Calculated properties

r²SCAN + Landauer transport predicts that Co-for-Al substitution at the Σ7 [1̄11] (321) symmetrical tilt GB of RuAl (CsCl prototype) (solute concentration per unit boundary area: 1.0 nm⁻²) (remark: this method missed its lab check on pure metals' clean boundaries; what a magnetic solute adds depends strongly on the functional; may not be converged) has a spin-up areal resistance of 2.19 fΩ m² and a spin-down resistance-area product of 2.11 fΩ m². PBEsol + Landauer transport gives Co segregated to the (213̄1) twin boundary in hexagonal close-packed Ru (dopant on Ru site, 1.07 dopant atoms/nm²) (remark: the same calculation in r2SCAN missed its lab check on pure metals' clean boundaries; what a magnetic solute adds depends strongly on the functional; the functionals differ on the solute's moment; may not be converged; its magnetic state is unsure) a spin-up areal resistance of 1.54 fΩ m² and a spin-down resistance-area product of 1.54 fΩ m². PBEsol + Landauer transport predicts that Mn at the Σ11(332)[11̄0] STGB in bcc Mo (dopant on Mo site, 1.07 dopant atoms/nm²) (remark: the same calculation in r2SCAN missed its lab check on pure metals' clean boundaries; what a magnetic solute adds depends strongly on the functional; the functionals differ on the solute's moment; may not be converged; its magnetic state is unsure) has a spin-up areal resistance of 1.71 fΩ m² and a spin-down resistance-area product of 1.73 fΩ m². LDA + Landauer transport predicts that the Co_Al defect at the Σ9 (221)[11̄0] symmetric tilt GB in CsCl-type NiAl (solute concentration per unit boundary area: 1.35 nm⁻²) (remark: the same calculation in r2SCAN missed its lab check on pure metals' clean boundaries; a lower structure may exist; what a magnetic solute adds depends strongly on the functional; may not be converged) has a spin-up areal resistance of 2.19 fΩ m² and a spin-down resistance-area product of 2.38 fΩ m². r²SCAN + Landauer transport gives Co at the Σ5(001) twist GB in fcc Cu (dopant on Cu site, 3.13 dopant atoms/nm²) (remark: this method missed its lab check on pure metals' clean boundaries; the functionals differ widely on the added resistance; what a magnetic solute adds depends strongly on the functional; may not be converged) a spin-up areal resistance of 0.316 fΩ m² and a spin-down resistance-area product of 0.405 fΩ m².